- Al₂PBi [I4̄2d, no. 122]: r²SCAN (remark: doubtful) me* 0.32 m0